Computed values

At the the equilibrium of acceptors and holes (r²SCAN, with DD-RSH-CAM's dopant levels and band edges) level, scheelite-type calcium wolframate (put: acceptor, on: cation, density: 19, kelvin: 700, level: ddrsh) shows a log10 of the free hole concentration in cm⁻³ at 700 K of 2.9 and an electron chemical potential at 700 K measured from the top of the valence band of 2.54 eV.